DFT results

r²SCAN+rVV10 predicts that potassium sodium iron oxide (K3NaFe2O8) in P-3m1, #164 has a largest spin moment on one atom of 1.337 μB.
WC predicts that MgFe2P2O8 in P1, #1 has a largest spin moment on one atom of 3.528 μB.
r²SCAN+rVV10 predicts that MnSbS2Cl (010) in Pnma, #62 (7.5 Å thick) (remark: not the ground state) has a largest spin moment on one atom of 4.437 μB.
HSEsol gives LuVO3 perovskite a largest spin moment on one atom of 1.623 μB. When it is measured, the ordered moment is 1.18 μB (distorted perovskite, for V, 4.2 K, neutron diffraction).
r²SCAN gives a two-dimensional crystal of VSb3Se8 in R-3m, #166 (2 ML) a largest spin moment on one atom of 1.819 μB.
PBEsol gives a substitutional Si impurity at the Al site (SiAl) (14-fold site) in intermetallic NpFe4Al8 in I4/mmm, #139 (12.5% Si-doped) a largest spin moment on one atom of 3.118 μB.
HSE03 gives a neutral I-on-Pd antisite in Rb2PdI6 in I4/m (36-atom cell) a largest spin moment on one atom of 0.209 μB.
HISS predicts that a two-dimensional crystal of vanadium(IV) oxybromide (VOBr2) in Immm, #71 (1 layer thick) has a largest spin moment on one atom of 0.901 μB.